Computed values

Q: What does r2SCAN meta-GGA give for interstitial C in ZrNi4Ag (F-43m)?
A: The effective volume of one added carbon atom is 13.9 Å³ and the change in total magnetic moment of the cell on adding one C atom is 0.00 μ_B.